Computed values

Q: What does SevenNet-0 (machine-learned potential) give for Fe$_3$PtPdNi intermetallic (Amm2, no. 38)?
A: The volume per atom is 13.1 Å³ per atom.